Crystal, Symmetry, Theory, Electron band mass [m₀]
SrCrTeO6, P-31c, r²SCAN, 45.00
potassium silver nitrate, "P2₁/c, No. 14", r²SCAN, 2.40
germanium dioxide, "Cc, No. 9", r²SCAN, 0.49
TlThCl5, Immm, r²SCAN+rVV10, 2.60
KCrSeS, "R3m, No. 160", r²SCAN, 0.60
CoSeO₃·H₂O, "P2₁/c, No. 14", r²SCAN+U+rVV10, 45.00
K₂TcBr₅Cl, "I4mm, No. 107", r²SCAN+rVV10, 1.70
AcP5, P21/m, r²SCAN, 0.49
PbBeCrF₆, "P1, No. 1", r²SCAN+U, 2.60
C₈H₁₆N₄O₂, "P2₁/c, No. 14", r²SCAN+rVV10, 1.00
La₂WO₆, "P2₁/c, No. 14", r²SCAN, 2.40
Ba₃Np₂O₇, "I4/mmm, No. 139", r²SCAN, 2.30
Li₂Ni₃AsO₈, "R3̄, No. 148", r²SCAN+U, 5.00
K₅H₃Cl₂, "C2/m, No. 12", r²SCAN+rVV10, 0.74
K₃PmSb₂Te₆, "C2/m, No. 12", r²SCAN+rVV10, 0.53
K₃NaPu₂O₉, "P3̄m1, No. 164", r²SCAN, 4.20